{"compound": "monoclinic C8H14", "space_group": "P2_1/c", "method": "r2SCAN+rVV10", "electron density-of-states effective mass [m_e]": 4.6, "NC (300 K) [cm^-3]": 2.5e+20, "energy offset of the second conduction band from the first [eV]": 0.00, "mh [m_e]": 3.2, "valence-band density-of-states effective mass [m_e]": 7.3, "effective valence band density of states (300 K) [cm^-3]": 5e+20}
{"compound": "monoclinic Tl2Tb2HfS6", "space_group": "C2/m", "method": "r2SCAN+rVV10", "electron density-of-states effective mass [m_e]": 1.8, "NC (300 K) [cm^-3]": 5.9e+19, "energy offset of the second conduction band from the first [eV]": 0.12, "mh [m_e]": 0.51, "valence-band density-of-states effective mass [m_e]": 0.63, "effective valence band density of states (300 K) [cm^-3]": 1.3e+19}